Calculated properties

corderoite (Hg3S2Cl2) (space group I213), Se substituting for Cl, 12.5% Se by r²SCAN → a-axis length 9.073 Å, mean distance between the dopant and its 3 nearest neighbours 2.800 Å, volume change per atom 0.693 %
AlSrGeH(11-20) surface (space group P3m1, No. 156), thickness t = 4.2 Å by GGA-PBE → theoretical band gap Eg 0.47 eV
rh-In2O3(0001) surface, thickness t = 9.7 Å by GGA-PBEsol → conduction band minimum below the vacuum level 5.11 eV [experiment: In2O3 (Ia-3): electron affinity 4.5 eV]
HgMg2SeTe2 (space group I-4m2, No. 119), neutral Hg antisite on the Mg site (Hg_Mg), (001) biaxial strain ε = +2.4% (indexed on the ordered crystal's axes), 30 atoms per cell by GGA-PBEsol → theoretical maximum gap around the Fermi energy 0.624 eV, theoretical occupied-unoccupied gap 0.624 eV
InScY2N4 (space group I-4m2, No. 119), neutral N vacancy (V_N) (next to 2 In, 1 Sc and 3 Y), calculated in a cell of 32 atoms by GGA-PBE → theoretical occupied-unoccupied gap 0.000 eV
Ga6Te4SeS, free-standing 2D crystal by revPBE (remark: doubtful) → conduction band minimum below the vacuum level 3.37 eV
MoW3Te8 (space group Pm, No. 6), Sb substitutional on Te (Sb_Te) (site 8 of 8), on 1 of 16 sublattice sites by PET-OMat-S (machine-learned potential) (remark: doubtful: it includes the strain energy of another functional's geometry) → substitutional energy 0.85 eV
W2S3Se (space group P3m1, No. 156), neutral H interstitial defect (H_i), relative to the pure elements, supercell of 24 atoms by MACE-MPA-0 (machine-learned potential) (remark: doubtful: it includes the strain energy of another functional's geometry) → E_form 0.63 eV